Computed values

Calculations on LaFe2P2 [I4/mmm] (at 6 GPa) with PBEsol+DMFT yield a largest local d moment surviving at long times in the paramagnet of 0.128 μ_B, a largest unscreened (instantaneous) d-shell local moment of 1.661 μ_B and a mass enhancement m*/m of 1.213.

With PBEsol+DMFT, we obtain for Zr3VC2N2 [P-6m2] a largest local d moment surviving at long times in the paramagnet of 0.086 μ_B, a largest unscreened (instantaneous) d-shell local moment of 1.732 μ_B and a mass enhancement m*/m of 1.053.